| Formula | Case | Functional | Remark | Segregation energy from a substitutional site in bulk WSi2 (negative if bound) [eV] |
|---|---|---|---|---|
| Mg substituting for Si at the (114)[1-10] symmetric tilt grain boundary in C11b WSi2 | substituting for Si 1.7 Å from the boundary plane, one solute atom per 0.82 nm² | r2SCAN | not checked against measurements | 0.16 |